Formula; Space group; Method; Remark; Formation energy per atom [eV per atom]
rhombohedral Cd3S6SeZn4; R3m, #160; PBEsol; -; -0.7
rhombohedral Cd5Se8Sn3; R-3m, #166; PET-OMat-S (machine-learned potential); -; -0.5
monoclinic Ca4ScTe6Y; C2/m, #12; r2SCAN+SOC; -; -1.7
NbAu2; Immm; PBEsol; -; -0.2
SrCaSe6; P-4; PET-OMat-S (machine-learned potential); -; -0.9
NbTiVSi6; Fmm2; PET-OMAD-S (machine-learned potential); -; -0.5
Sc2HfO5; C2/c; SevenNet-0 (machine-learned potential); -; -3.6
SrCuBiS3; Cmcm; PBEsol; -; -1.0
hexagonal NTeZr2; P63/mmc, #194; PET-MAD-S 1.6 (machine-learned potential); -; -1.4
triclinic InPSSe3; P1, #1; r2SCAN; -; -0.4
orthorhombic Bi2Sc3Se; Immm, #71; LDA; -; -1.1
cubic AuNb6Rh; Pm-3, #200; LDA; doubtful: it includes the strain energy of another functional's geometry; -0.2